At the TASK level, Y6InBiO2 (space group #225) shows a density of states within about 0.2 eV of the Fermi level of 0.848 states/eV per atom. At the WC level, Ni2In2Sb (space group P-3m1) shows a density of states within about 0.2 eV of the Fermi level of 0.560 states/eV per atom.